DFT results

r2SCAN+rVV10 gives Cs2CdI2Cl2 (I4/mmm) a zz component of the Cs electric-field-gradient tensor in its principal axis system of 1.94 ×10²¹ V/m², a cesium electric field gradient (EFG) asymmetry parameter of 0.00, an absolute value of eQV_zz/h at the cesium nucleus of 0.161 MHz, a highest Cs NQR frequency of 0.034 MHz, a zz component of the Cd electric-field-gradient tensor in its principal axis system of -5.73 ×10²¹ V/m² and a cadmium electric field gradient (EFG) asymmetry parameter of 0.00.

r2SCAN+rVV10 gives the titanium niobium sulfide TiNbS4 (C2/m) a zz component of the Ti electric-field-gradient tensor in its principal axis system of -2.99 ×10²¹ V/m², a titanium electric field gradient (EFG) asymmetry parameter of 0.23, an absolute value of eQV_zz/h at the titanium nucleus of 17.9 MHz, a highest Ti NQR frequency of 3.81 MHz, a zz component of the Nb electric-field-gradient tensor in its principal axis system of -5.91 ×10²¹ V/m² and a niobium electric field gradient (EFG) asymmetry parameter of 0.20.

r2SCAN+rVV10 gives C18H14MnN8O4 (P-1) a zz component of the Mn electric-field-gradient tensor in its principal axis system of 0.40 ×10²¹ V/m², a manganese electric field gradient (EFG) asymmetry parameter of 0.95, an absolute value of eQV_zz/h at the manganese nucleus of 3.23 MHz and a highest Mn NQR frequency of 0.861 MHz.

r2SCAN+U gives the barium chromium tin oxide Ba4CrSn3O12 (Im-3m) a zz component of the Ba electric-field-gradient tensor in its principal axis system of -3.30 ×10²¹ V/m², a barium electric field gradient (EFG) asymmetry parameter of 0.28, an absolute value of eQV_zz/h at the barium nucleus of 18.8 MHz, a highest Ba NQR frequency of 9.55 MHz, a zz component of the Cr electric-field-gradient tensor in its principal axis system of 8.71 ×10²¹ V/m² and a chromium electric field gradient (EFG) asymmetry parameter of 0.00.

r²SCAN gives the molybdenum manganese phosphide MoMnP (P-62m) a zz component of the Mo electric-field-gradient tensor in its principal axis system of -6.76 ×10²¹ V/m², a molybdenum electric field gradient (EFG) asymmetry parameter of 0.88, an absolute value of eQV_zz/h at the molybdenum nucleus of 3.60 MHz, a highest Mo NQR frequency of 0.969 MHz, a zz component of the Mn electric-field-gradient tensor in its principal axis system of 2.51 ×10²¹ V/m² and a manganese electric field gradient (EFG) asymmetry parameter of 0.33.

r²SCAN gives SrPuN2 (P63/mmc) a zz component of the Sr electric-field-gradient tensor in its principal axis system of -9.26 ×10²¹ V/m², a strontium electric field gradient (EFG) asymmetry parameter of 0.00, an absolute value of eQV_zz/h at the strontium nucleus of 68.3 MHz, a highest Sr NQR frequency of 11.4 MHz, a zz component of the N electric-field-gradient tensor in its principal axis system of 1.27 ×10²¹ V/m² and a nitrogen electric field gradient (EFG) asymmetry parameter of 0.00.

r²SCAN gives Mg2GaAl intermetallic (C2/m) a zz component of the Ga electric-field-gradient tensor in its principal axis system of -3.14 ×10²¹ V/m², a gallium electric field gradient (EFG) asymmetry parameter of 0.38, an absolute value of eQV_zz/h at the gallium nucleus of 13.0 MHz, a highest Ga NQR frequency of 6.64 MHz, a zz component of the Al electric-field-gradient tensor in its principal axis system of -0.46 ×10²¹ V/m² and an aluminum electric field gradient (EFG) asymmetry parameter of 0.14.

r²SCAN predicts that the calcium palladium aluminum silicide Ca2Pd3Al4Si (P-4m2) has a zz component of the Ca electric-field-gradient tensor in its principal axis system of 1.70 ×10²¹ V/m², a calcium electric field gradient (EFG) asymmetry parameter of 0.39, an absolute value of eQV_zz/h at the calcium nucleus of 1.67 MHz, a highest Ca NQR frequency of 0.353 MHz, a zz component of the Si electric-field-gradient tensor in its principal axis system of -3.21 ×10²¹ V/m² and a silicon electric field gradient (EFG) asymmetry parameter of 0.00.

r2SCAN+U+rVV10 gives the potassium sodium manganese iodide K3Na3MnI8 (R-3m) a zz component of the K electric-field-gradient tensor in its principal axis system of -0.92 ×10²¹ V/m², a potassium electric field gradient (EFG) asymmetry parameter of 0.35, an absolute value of eQV_zz/h at the potassium nucleus of 1.34 MHz, a highest K NQR frequency of 0.684 MHz, a zz component of the Na electric-field-gradient tensor in its principal axis system of 0.175 ×10²¹ V/m² and a sodium electric field gradient (EFG) asymmetry parameter of 0.42.

r²SCAN predicts that the barium osmium phosphide BaOs2P2 (I4/mmm) has a zz component of the Ba electric-field-gradient tensor in its principal axis system of -12.3 ×10²¹ V/m², a barium electric field gradient (EFG) asymmetry parameter of 0.00, an absolute value of eQV_zz/h at the barium nucleus of 70.0 MHz, a highest Ba NQR frequency of 35.0 MHz, a zz component of the P electric-field-gradient tensor in its principal axis system of -2.19 ×10²¹ V/m² and a phosphorus electric field gradient (EFG) asymmetry parameter of 0.00.

r²SCAN predicts that the lithium platinum fluoride LiPtF5 (C2/c) has a zz component of the Li electric-field-gradient tensor in its principal axis system of 0.074 ×10²¹ V/m², a lithium electric field gradient (EFG) asymmetry parameter of 0.76, an absolute value of eQV_zz/h at the lithium nucleus of 0.072 MHz and a highest Li NQR frequency of 0.039 MHz.

r²SCAN gives BaCuAsF (P4/nmm) a zz component of the Ba electric-field-gradient tensor in its principal axis system of -1.56 ×10²¹ V/m², a barium electric field gradient (EFG) asymmetry parameter of 0.00, an absolute value of eQV_zz/h at the barium nucleus of 8.93 MHz, a highest Ba NQR frequency of 4.46 MHz, a zz component of the Cu electric-field-gradient tensor in its principal axis system of -0.24 ×10²¹ V/m² and a copper electric field gradient (EFG) asymmetry parameter of 0.00.

r²SCAN predicts that Mg3Ni2Cu intermetallic (Cmmm) has a zz component of the Ni electric-field-gradient tensor in its principal axis system of -0.05 ×10²¹ V/m², a nickel electric field gradient (EFG) asymmetry parameter of 0.35, an absolute value of eQV_zz/h at the nickel nucleus of 0.198 MHz, a highest Ni NQR frequency of 0.101 MHz, a zz component of the Cu electric-field-gradient tensor in its principal axis system of 1.64 ×10²¹ V/m² and a copper electric field gradient (EFG) asymmetry parameter of 0.03.

r²SCAN gives the gadolinium iron aluminum sulfide Gd3FeAlS7 (P6_3) a zz component of the Gd electric-field-gradient tensor in its principal axis system of -12.1 ×10²¹ V/m², a gadolinium electric field gradient (EFG) asymmetry parameter of 0.36, an absolute value of eQV_zz/h at the gadolinium nucleus of 371 MHz, a highest Gd NQR frequency of 190 MHz, a zz component of the Fe electric-field-gradient tensor in its principal axis system of 15.1 ×10²¹ V/m² and an iron electric field gradient (EFG) asymmetry parameter of 0.26.

r2SCAN+U predicts that W3O7F (Cmmm) has a zz component of the F electric-field-gradient tensor in its principal axis system of 15.7 ×10²¹ V/m² and a fluorine electric field gradient (EFG) asymmetry parameter of 0.03.

r²SCAN predicts that glaserite-type Tl2MoO4 (P-3m1) has a zz component of the Mo electric-field-gradient tensor in its principal axis system of -1.76 ×10²¹ V/m², a molybdenum electric field gradient (EFG) asymmetry parameter of 0.00, an absolute value of eQV_zz/h at the molybdenum nucleus of 0.939 MHz and a highest Mo NQR frequency of 0.282 MHz.

r²SCAN predicts that Zr3Cu3Al2 intermetallic (P6_3/mcm) has a zz component of the Zr electric-field-gradient tensor in its principal axis system of -4.64 ×10²¹ V/m², a zirconium electric field gradient (EFG) asymmetry parameter of 0.67, an absolute value of eQV_zz/h at the zirconium nucleus of 19.7 MHz, a highest Zr NQR frequency of 5.51 MHz, a zz component of the Cu electric-field-gradient tensor in its principal axis system of -0.16 ×10²¹ V/m² and a copper electric field gradient (EFG) asymmetry parameter of 0.30.

r²SCAN predicts that Nb2Cr4Si5 (Ibam) has a zz component of the Nb electric-field-gradient tensor in its principal axis system of -2.66 ×10²¹ V/m², a niobium electric field gradient (EFG) asymmetry parameter of 0.47, an absolute value of eQV_zz/h at the niobium nucleus of 20.6 MHz and a highest Nb NQR frequency of 3.37 MHz.

r²SCAN predicts that the scandium platinum aluminum germanide ScPtAl4Ge2 (R-3m) has a zz component of the Sc electric-field-gradient tensor in its principal axis system of 0.30 ×10²¹ V/m², a scandium electric field gradient (EFG) asymmetry parameter of 0.00, an absolute value of eQV_zz/h at the scandium nucleus of 1.62 MHz, a highest Sc NQR frequency of 0.347 MHz, a zz component of the Ge electric-field-gradient tensor in its principal axis system of -0.95 ×10²¹ V/m² and a germanium electric field gradient (EFG) asymmetry parameter of 0.00.

r²SCAN gives W3Mo intermetallic (R-3m) a zz component of the W electric-field-gradient tensor in its principal axis system of 3.82 ×10²¹ V/m², a tungsten electric field gradient (EFG) asymmetry parameter of 0.17, a zz component of the Mo electric-field-gradient tensor in its principal axis system of 1.53 ×10²¹ V/m², a molybdenum electric field gradient (EFG) asymmetry parameter of 0.00, an absolute value of eQV_zz/h at the molybdenum nucleus of 0.816 MHz and a highest Mo NQR frequency of 0.245 MHz.

r²SCAN predicts that SrAl4S7 (Pmn21) has a zz component of the Sr electric-field-gradient tensor in its principal axis system of -2.52 ×10²¹ V/m², a strontium electric field gradient (EFG) asymmetry parameter of 0.33, an absolute value of eQV_zz/h at the strontium nucleus of 18.6 MHz and a highest Sr NQR frequency of 3.07 MHz.

r²SCAN gives the hafnium silver germanide HfAgGe (I4/mmm) a zz component of the Hf electric-field-gradient tensor in its principal axis system of 2.39 ×10²¹ V/m², a hafnium electric field gradient (EFG) asymmetry parameter of 0.00, an absolute value of eQV_zz/h at the hafnium nucleus of 194 MHz, a highest Hf NQR frequency of 41.7 MHz, a zz component of the Ag electric-field-gradient tensor in its principal axis system of -2.98 ×10²¹ V/m² and a silver electric field gradient (EFG) asymmetry parameter of 0.42.

r2SCAN+rVV10 predicts that HfGeSe3 (Pnma) has a zz component of the Hf electric-field-gradient tensor in its principal axis system of -4.61 ×10²¹ V/m², a hafnium electric field gradient (EFG) asymmetry parameter of 0.46, an absolute value of eQV_zz/h at the hafnium nucleus of 376 MHz, a highest Hf NQR frequency of 78.8 MHz, a zz component of the Ge electric-field-gradient tensor in its principal axis system of -4.85 ×10²¹ V/m² and a germanium electric field gradient (EFG) asymmetry parameter of 0.39.

r²SCAN gives Mn2Rh5ZnB2 (P4/mbm) a zz component of the Mn electric-field-gradient tensor in its principal axis system of -1.64 ×10²¹ V/m², a manganese electric field gradient (EFG) asymmetry parameter of 0.45, an absolute value of eQV_zz/h at the manganese nucleus of 13.1 MHz, a highest Mn NQR frequency of 3.80 MHz, a zz component of the Zn electric-field-gradient tensor in its principal axis system of 0.04 ×10²¹ V/m² and a zz component of the B electric-field-gradient tensor in its principal axis system of 0.43 ×10²¹ V/m².